First-principles data

PBEsol gives a (11-20)-oriented Sr2BiI surface (space group No. 166) (4.9 Å film) a surface energy of 0.47 J/m2. PET-OMat-S (machine-learned potential) predicts that a (101)-oriented CaAu4Ag2 surface (space group No. 139) (12.8 Å film) has a surface energy of 0.74 J/m2. r2SCAN predicts that a (100)-oriented Rb3O4F surface (space group No. 139) (10.1 Å film) has a surface energy of 0.33 J/m2. r2SCAN gives the (100) surface of NaMg2AlS4 (space group I-42m) (9.0 Å film) a surface energy of 0.83 J/m2. r2SCAN predicts that the (110) surface of CaMoO4 (space group I41/amd) (5.2 Å film) has a surface energy of 0.57 J/m2. SevenNet-l3i5 (machine-learned potential) gives a (101)-oriented Ir2Co surface (space group No. 139) (10.3 Å film) a surface energy of 3.14 J/m2. BEEF-vdW predicts that the (10-10) surface of Sc2Au4ZnGa (space group R-3m) (6.6 Å film) (remark: doubtful: it includes the strain energy of another functional's geometry) has a surface energy of 1.05 J/m2. HSE06 predicts that a (100)-oriented CaInO2Cl surface (space group No. 12) (5.4 Å film) has a surface energy of 0.71 J/m2. HSE06 gives a (10-11)-oriented FeRh4Si2 surface (space group No. 166) (10.4 Å film) (remark: doubtful: it includes the strain energy of another functional's geometry) a surface energy of 2.17 J/m2. r2SCAN gives the (110) surface of Sc2RuIr (space group Fm-3m) (4.5 Å film) a surface energy of 2.09 J/m2. HSEsol gives the (100) surface of Ni3B (space group Cmcm) (4.1 Å film) (remark: doubtful: it includes the strain energy of another functional's geometry) a surface energy of 2.90 J/m2. HSE06 gives a (100)-oriented Ca2HfO4 surface (space group No. 55) (5.7 Å film) a surface energy of 1.53 J/m2. BEEF-vdW predicts that a (010)-oriented Ti2ZnGe3 surface (space group No. 38) (9.1 Å film) (remark: doubtful: it includes the strain energy of another functional's geometry) has a surface energy of 1.74 J/m2. PBEsol predicts that a (11-20)-oriented NiPtBi2 surface (space group No. 164) (8.5 Å film) has a surface energy of 0.86 J/m2. PET-OMat-S (machine-learned potential) predicts that a (110)-oriented Ru2CoCuAl4 surface (space group No. 99) (8.4 Å film) has a surface energy of 1.82 J/m2. PBEsol predicts that the (11-20) surface of SrRh2Zn (space group R-3m) (10.9 Å film) has a surface energy of 1.34 J/m2. r2SCAN predicts that a (100)-oriented YbFe4Ge2 surface (space group No. 136) (3.5 Å film) (remark: doubtful: it includes the strain energy of another functional's geometry) has a surface energy of 1.55 J/m2. HSE06 predicts that a (110)-oriented AuAgIn surface (space group No. 107) (10.1 Å film) (remark: doubtful: it includes the strain energy of another functional's geometry) has a surface energy of 0.44 J/m2. optB88-vdW predicts that the (100) surface of NiTe (space group I4/m) (13.6 Å film) (remark: doubtful: it includes the strain energy of another functional's geometry) has a surface energy of 0.89 J/m2. HSE06 predicts that the (110) surface of YSc2Al (space group P4mm) (9.4 Å film) (remark: doubtful: it includes the strain energy of another functional's geometry) has a surface energy of 1.06 J/m2. r2SCAN predicts that the (11-20) surface of Ta2NbWC2 (space group P3m1) (6.2 Å film) has a surface energy of 3.61 J/m2. r2SCAN gives a (001)-oriented YWN3 surface (space group No. 15) (8.7 Å film) a surface energy of 1.76 J/m2. SevenNet-l3i5 (machine-learned potential) predicts that the (110) surface of CrMn2Si (space group Fm-3m) (5.9 Å film) has a surface energy of 2.25 J/m2. HISS predicts that a (100)-oriented BaPt2GeBi surface (space group No. 11) (4.8 Å film) (remark: doubtful: it includes the strain energy of another functional's geometry) has a surface energy of 0.60 J/m2. r²SCAN+rVV10 gives the (100) surface of LuScO3 (space group Pnma) (11.3 Å film) a surface energy of 1.71 J/m2. LDA gives a (110)-oriented La2RhSn4 surface (space group No. 38) (8.1 Å film) (remark: doubtful: it includes the strain energy of another functional's geometry) a surface energy of 1.12 J/m2. HSE06 gives the (010) surface of WMoGe2Si2 (space group Amm2) (4.6 Å film) (remark: doubtful: it includes the strain energy of another functional's geometry) a surface energy of 2.18 J/m2. vdW-DF-C09 gives a (100)-oriented Ir3Cu4Al3 surface (space group No. 10) (22.5 Å film) (remark: doubtful: it includes the strain energy of another functional's geometry) a surface energy of 2.36 J/m2. PBEsol predicts that a (010)-oriented Ti3V surface (space group No. 63) (8.4 Å film) has a surface energy of 1.98 J/m2. HSEsol gives a (110)-oriented La8Zn surface (space group No. 139) (7.5 Å film) (remark: doubtful: it includes the strain energy of another functional's geometry) a surface energy of 0.78 J/m2. r²SCAN+SOC predicts that the (100) surface of CeRuAsO (space group P4/nmm) (8.1 Å film) (remark: doubtful: it includes the strain energy of another functional's geometry) has a surface energy of 1.52 J/m2. rev-vdW-DF2 predicts that a (10-10)-oriented Y4Ag2ZnAl surface (space group No. 166) (4.4 Å film) (remark: doubtful: it includes the strain energy of another functional's geometry) has a surface energy of 1.28 J/m2.